[r²SCAN] Cs2CrF2I4 in I4/mmm, no. 139: density of states within about 0.2 eV of the Fermi energy = 1.022 states/eV per atom, spin polarization around the Fermi energy = 64.73 %, largest local magnetic moment (spin contribution) = 2.867 Bohr magnetons